crystal & space group & method & distance to the next valence band [eV] \\
\hline
Mg2ScSbO6 & No. 146 & DFT (r2SCAN) & 0.01 \\
Tl3La2AcTe6 & No. 12 & r2SCAN+rVV10 & 0.81 \\
Pb4LaSb3O13 & No. 160 & DFT (r2SCAN) & 0.03 \\
C11H9N5OS & P-1 & r2SCAN+rVV10 & 0.00 \\
FrLiCdO2 & No. 12 & DFT (r2SCAN) & 0.00 \\
ordered K0.5Na0.5I & No. 166 & r2SCAN+rVV10 & 0.00 \\
YCdInCl6 & No. 163 & r2SCAN+rVV10 & 0.31 \\
SmMoO4F & P21/c & DFT (r2SCAN) & 0.00 \\
chalcopyrite Ga0.5Al0.5P & - & DFT (r2SCAN) & 0.00 \\
Sr2(Cl2)(SeO4)2 & C2/m & DFT (r2SCAN) & 0.09 \\
RbZn4Sb3O12 & No. 146 & DFT (r2SCAN) & 0.00 \\
Li4(OH)3Br & No. 11 & DFT (r2SCAN) & 0.00 \\